Q: What does r²SCAN give for an In atom (bonded to 5 O; to 6 O without the defect; 2.56 Å from the defect) at an O vacancy (charge 0; the missing O was bonded to 2 In and 2 Zn; nearest metals Zn at 1.5 Å, Zn at 1.6 Å, In at 2.3 Å, In at 2.6 Å and Zn at 2.9 Å) in amorphous oxide of In and Zn in the atomic ratio 1:2 (remark: such values missed their lab check, which had only other elements; a learned potential made the glass; the sign means little, as η is near 1)?
A: The QCC C_Q for In-115 is 159 MHz and the η (EFG) is 0.91.

Task: estimate the r²SCAN with semicore states result for an In atom (bonded to 5 O at 2.05 to 2.19 Å) in amorphous 1:4:1 indium-gallium-zinc oxide (melt-quench model no. 8, without defects) (remark: such values missed their lab check, which had only other elements; a learned potential made the glass).
Answer: QCC C_Q for In-115 227 MHz

Q: What does LAK on r²SCAN geometries give for an In atom (bonded to 5 O; 3.35 Å from the defect) at an O vacancy holding two H (charge +2; as one H on metal and a hydroxyl; the missing O was bonded to 2 Ga and 1 Zn; nearest metals Ga at 1.8 Å, Zn at 1.9 Å, Ga at 2.8 Å, Ga at 3.2 Å and In at 3.5 Å) in amorphous 10:1:1 indium-gallium-zinc oxide (remark: such values missed their lab check, which had only other elements; a learned potential made the glass)?
A: The QCC C_Q for In-115 is 252 MHz.

Task: estimate the HSE06 on r²SCAN geometries result for an In atom (bonded to 5 O; to 6 O without the defect; 2.36 Å from the defect) at an O vacancy holding one H (charge -1; as H on metal; the missing O was bonded to 2 In and 1 Ga; nearest metals In at 1.6 Å, Ga at 2.4 Å, In at 2.4 Å, Ga at 2.8 Å and Zn at 3.1 Å) in amorphous In-Ga-Zn oxide (In:Ga:Zn = 2:3:1) (remark: such values missed their lab check, which had only other elements; a learned potential made the glass; metals trap two of the electrons, and in HSE06 such forms are almost never as stable as charge +1).
Answer: QCC C_Q for In-115 218 MHz

Q: What does LAK on r²SCAN geometries give for an In atom (bonded to 6 O; 2.63 Å from the defect) at interstitial H (charge +1; as a hydroxyl; nearest metals Ga at 2.4 Å, In at 2.6 Å, In at 2.7 Å, In at 3.4 Å and In at 3.6 Å) in amorphous oxide of In and Ga in the atomic ratio 3:1 (remark: such values missed their lab check, which had only other elements; a learned potential made the glass; the sign means little, as η is near 1)?
A: The QCC C_Q for In-115 is 227 MHz.

Task: estimate the LAK on r²SCAN geometries result for an In atom (bonded to 6 O at 2.09 to 2.34 Å) in amorphous In2O3 (defect-free, quenched sample 6) (remark: such values missed their lab check, which had only other elements; a learned potential made the glass).
Answer: QCC C_Q for In-115 160 MHz

Task: estimate the r²SCAN result for an In atom (bonded to 5 O; 3.69 Å from the defect) at an O vacancy holding one H (charge -1; as H on metal; the missing O was bonded to 2 In and 2 Ga; nearest metals In at 1.8 Å, Ga at 2.0 Å, In at 2.1 Å, Ga at 2.5 Å and Ga at 3.7 Å) in amorphous In-Ga oxide (In:Ga = 1:2) (remark: such values missed their lab check, which had only other elements; a learned potential made the glass; metals trap two of the electrons, and in HSE06 such forms are almost never as stable as charge +1).
Answer: QCC C_Q for In-115 178 MHz and η (EFG) 0.59

Q: What does HSE06 on r²SCAN geometries give for an In atom (with a share of the trapped electrons; neighbours O at 2.13, 2.19, 2.23, 2.30 and 2.47 Å; nearest metal Zn at 2.66 Å; 2.08 Å from the defect) at an O vacancy (charge 0; the missing O was bonded to 2 In, 1 Ga and 1 Zn; nearest metals Zn at 1.7 Å, In at 2.1 Å, In at 2.1 Å, Ga at 2.5 Å and In at 3.3 Å) in amorphous 1:2:1 indium-gallium-zinc oxide (remark: such values missed their lab check, which had only other elements; a learned potential made the glass)?
A: The QCC C_Q for In-115 is -100 MHz and the η (EFG) is 0.43.

Q: What does HSE06 on r²SCAN geometries give for an In atom (bonded to 6 O; 2.23 Å from the defect) at an O vacancy (charge +2; the missing O was bonded to 4 In; nearest metals In at 2.2 Å, In at 2.6 Å, In at 2.7 Å, In at 3.1 Å and In at 3.6 Å) in amorphous 3:1:1 indium-gallium-zinc oxide (remark: such values missed their lab check, which had only other elements; a learned potential made the glass)?
A: The QCC C_Q for In-115 is 192 MHz.

Q: What does HSE06 on r²SCAN geometries give for an In atom (bonded to 6 O; 3.61 Å from the defect) at interstitial H (charge -1; as H on metal; nearest metals Ga at 1.6 Å, In at 2.1 Å, Ga at 3.0 Å, Ga at 3.1 Å and Ga at 3.4 Å) in amorphous oxide of In and Ga in the atomic ratio 2:1 (remark: such values missed their lab check, which had only other elements; a learned potential made the glass; usually not the lowest form at this charge)?
A: The QCC C_Q for In-115 is -187 MHz.

Task: estimate the HSE06 on r²SCAN geometries result for an In atom (bonded to 5 O; 3.95 Å from the defect) at interstitial H (charge -1; as H on metal; nearest metals Zn at 1.6 Å, Zn at 1.8 Å, Zn at 2.9 Å, In at 2.9 Å and In at 3.1 Å) in amorphous oxide of In and Zn in the atomic ratio 2:1 (remark: such values missed their lab check, which had only other elements; a learned potential made the glass; usually not the lowest form at this charge).
Answer: QCC C_Q for In-115 460 MHz

Q: What does LAK on r²SCAN geometries give for an In atom (bonded to 6 O at 2.12 to 2.26 Å) in amorphous oxide of In and Zn in the atomic ratio 5:1 (melt-quench model no. 7, without defects) (remark: such values missed their lab check, which had only other elements; a learned potential made the glass)?
A: The QCC C_Q for In-115 is -125 MHz.

Q: What does r²SCAN give for an In atom (bonded to 5 O; 3.78 Å from the defect) at interstitial H (charge +1; as a hydroxyl; nearest metals Zn at 2.4 Å, Ga at 2.7 Å, Zn at 2.8 Å, Ga at 2.8 Å and Zn at 2.9 Å) in amorphous InGaZnO4 of low density (5.53 g/cm³) (remark: such values missed their lab check, which had only other elements; a learned potential made the glass)?
A: The QCC C_Q for In-115 is -185 MHz and the η (EFG) is 0.83.

Q: What does r²SCAN with semicore states give for an In atom (bonded to 5 O at 2.07 to 2.28 Å) in amorphous In-Ga oxide (In:Ga = 1:1) (defect-free, quenched sample 7) (remark: such values missed their lab check, which had only other elements; a learned potential made the glass)?
A: The QCC C_Q for In-115 is 178 MHz.

Task: estimate the r²SCAN result for an In atom (bonded to 6 O; 3.70 Å from the defect) at an O vacancy holding one H (charge +1; as H on metal; the missing O was bonded to 1 In and 2 Ga; nearest metals Ga at 1.9 Å, Ga at 2.1 Å, In at 2.2 Å, Ga at 3.6 Å and Ga at 3.6 Å) in amorphous oxide of In and Ga in the atomic ratio 1:5 (remark: such values missed their lab check, which had only other elements; a learned potential made the glass).
Answer: QCC C_Q for In-115 236 MHz and η (EFG) 0.63

Task: estimate the LAK on r²SCAN geometries result for an In atom (bonded to 6 O; 3.69 Å from the defect) at an O vacancy (charge 0; the missing O was bonded to 1 In, 2 Ga and 1 Zn; nearest metals Ga at 1.6 Å, Ga at 1.6 Å, In at 2.2 Å, Zn at 2.4 Å and In at 3.7 Å) in amorphous 2:1:1 indium-gallium-zinc oxide (remark: such values missed their lab check, which had only other elements; a learned potential made the glass).
Answer: QCC C_Q for In-115 -213 MHz

Q: What does HSE06 on r²SCAN geometries give for an In atom (bonded to 5 O; 3.58 Å from the defect) at interstitial H (charge -1; as a hydroxyl; nearest metals Ga at 2.5 Å, Ga at 2.5 Å, In at 2.6 Å, In at 2.7 Å and In at 2.8 Å) in amorphous 4:1:1 indium-gallium-zinc oxide (remark: such values missed their lab check, which had only other elements; a learned potential made the glass; the structure isn't a minimum in HSE06; metals trap two of the electrons, and in HSE06 such forms are almost never as stable as charge +1; the sign means little, as η is near 1)?
A: The QCC C_Q for In-115 is -291 MHz.

Q: What does LAK on r²SCAN geometries give for an In atom (bonded to 6 O at 2.12 to 2.43 Å) in amorphous oxide of In and Zn in the atomic ratio 1:3 (melt-quench model no. 5, without defects) (remark: such values missed their lab check, which had only other elements; a learned potential made the glass)?
A: The QCC C_Q for In-115 is 237 MHz.

Task: estimate the LAK on r²SCAN geometries result for an In atom (bonded to 5 O at 2.14 to 2.24 Å) in amorphous oxide of In and Zn in the atomic ratio 1:1 (melt-quench model no. 7, without defects) (remark: such values missed their lab check, which had only other elements; a learned potential made the glass).
Answer: QCC C_Q for In-115 227 MHz

Q: What does r²SCAN give for an In atom (bonded to 4 O; to 5 O without the defect; 2.16 Å from the defect) at an O vacancy (charge 0; the missing O was bonded to 2 In and 1 Zn; nearest metals In at 1.7 Å, In at 2.2 Å, Zn at 2.4 Å, In at 3.0 Å and In at 3.1 Å) in amorphous 2:1:3 indium-gallium-zinc oxide (remark: such values missed their lab check, which had only other elements; a learned potential made the glass)?
A: The QCC C_Q for In-115 is -248 MHz and the η (EFG) is 0.58.

Task: estimate the HSE06 on r²SCAN geometries result for an In atom (bonded to 5 O; 2.76 Å from the defect) at an O vacancy holding two H (charge +2; as one H on metal and a hydroxyl; the missing O was bonded to 4 Zn; nearest metals Zn at 1.9 Å, Zn at 2.0 Å, Zn at 2.2 Å, Zn at 2.4 Å and Zn at 2.7 Å) in amorphous oxide of In and Zn in the atomic ratio 1:5 (remark: such values missed their lab check, which had only other elements; a learned potential made the glass).
Answer: QCC C_Q for In-115 201 MHz

Task: estimate the LAK on r²SCAN geometries result for an In atom (with a share of the trapped electrons; neighbours O at 2.10, 2.13, 2.22 and 2.27 Å; nearest metal Zn at 2.84 Å; 2.43 Å from the defect) at an O vacancy holding one H (charge -1; as H on metal; the missing O was bonded to 1 In and 2 Zn; nearest metals Zn at 1.9 Å, Zn at 2.0 Å, In at 2.4 Å, In at 2.7 Å and Zn at 2.8 Å) in amorphous 5:1:6 indium-gallium-zinc oxide (remark: such values missed their lab check, which had only other elements; a learned potential made the glass; metals trap two of the electrons, and in HSE06 such forms are almost never as stable as charge +1).
Answer: QCC C_Q for In-115 205 MHz and η (EFG) 0.38

Task: estimate the HSE06 on r²SCAN geometries result for an In atom (bonded to 5 O and 1 H; to 5 O without the defect; 2.29 Å from the defect) at interstitial H (charge -1; as H on metal; nearest metals In at 1.8 Å, In at 2.3 Å, Ga at 2.4 Å, Ga at 2.7 Å and Ga at 3.1 Å) in amorphous 1:3:2 indium-gallium-zinc oxide (remark: such values missed their lab check, which had only other elements; a learned potential made the glass; usually not the lowest form at this charge; includes a lasting rearrangement of the glass).
Answer: QCC C_Q for In-115 229 MHz

Task: estimate the LAK on r²SCAN geometries result for an In atom (bonded to 5 O; to 6 O without the defect; 2.70 Å from the defect) at an O vacancy holding one H (charge -1; as H on metal; the missing O was bonded to 4 In; nearest metals In at 1.9 Å, In at 2.1 Å, In at 2.4 Å, In at 2.9 Å and Ga at 3.5 Å) in amorphous 3:2:1 indium-gallium-zinc oxide (remark: such values missed their lab check, which had only other elements; a learned potential made the glass; it may ionize in a larger cell; metals trap two of the electrons, and in HSE06 such forms are almost never as stable as charge +1).
Answer: QCC C_Q for In-115 427 MHz

Task: estimate the r²SCAN with semicore states result for an In atom (bonded to 5 O at 2.02 to 2.34 Å) in amorphous 5:1:3 indium-gallium-zinc oxide (melt-quench model no. 5, without defects) (remark: such values missed their lab check, which had only other elements; a learned potential made the glass).
Answer: QCC C_Q for In-115 -356 MHz